DFT results

Calculations on Hf1 Si6 Ta1 V1 (P2, No. 3) with r²SCAN yield a lattice constant a of 4.731 Å, a lattice constant b of 6.552 Å and a lattice constant c of 4.776 Å.

Calculations on C3 Ga1 Ge2 N1 Si1 (Pm, No. 6) with r²SCAN yield a computed band gap of 2.50 eV.

With PBEsol, we obtain for a Sb-on-Mg substitution (Sb_Mg) in Mg1 Se1 Te5 Zn5 (P3m1, No. 156) (substituted fraction x = 1/4) a substitution energy of 3.80 eV.

With r²SCAN, we obtain for the (110) face of Ba1 Sc1 Zn2 (P4/mmm, No. 123) (5.0 Å slab) a surface energy of 0.72 J/m2.

Calculations on Ga substituting for Sn (next to 3 S) in Sn2SSe (R3m) (1 in 14) with rVV10 yield a substitution energy of 0.24 eV.

Calculations on the (11-20) face of Co2 La6 Rh1 (P-31m, No. 162) (13.9 Å slab) with HSEsol yield a computed band gap of 0.00 eV.

With LDA, we obtain for the (001) surface of Rh3Ni4 (I4/mmm) (12.2 Å film) a density of states within about 0.2 eV of the Fermi level of 2.047 states/eV per atom, a spin polarisation near the Fermi level of -20.87 % and a largest spin moment on one atom of 0.623 μB.

With HSE03, we obtain for ordered Mg0.2Hg0.8Te (Cm, No. 8) a computed widest gap near the Fermi level of 0.381 eV and a computed gap between filled and empty levels of 0.381 eV.

With r²SCAN+rVV10, we obtain for Cs4Cu3NiAs4 (P1) (remark: doubtful: it includes the strain energy of another functional's geometry) a formation energy of -0.39 eV/atom.

With PET-OMat-S (machine-learned potential), we obtain for As1 Bi2 S2 (C2/m, No. 12) a formation energy of -0.20 eV/atom.

Calculations on a neutral Ga vacancy (V_Ga) (site 2 of 4) in Al4 Ga4 N7 P1 (Cm, No. 8) (32 atoms per supercell) with r²SCAN+D3(BJ)-ATM (remark: doubtful: the moment doesn't fit the electron count, so bands are partly filled on this k-mesh) yield a net spin moment of the cell of 2 μB and a largest spin moment on one atom of 0.518 μB.

With HSE06, we obtain for ordered In0.25Al0.25Ga0.5Sb0.25As0.75 (Pmm2, No. 25) a computed band gap of 0.89 eV.